{"formula": "ordered Ga0.5Al0.5Te", "sg": "#140", "xc": "LAK", "volume [Å³ per atom]": 32.3}